## ThTiO4 (space group I4_1/a, #88)
DFT-PBEsol results
magnetization M: 0.00 Bohr magnetons per atom